Computed values

With DFT-r2SCAN, we obtain for Na5Co3O8 [C2/m] a heat of formation of -1.48 eV/atom.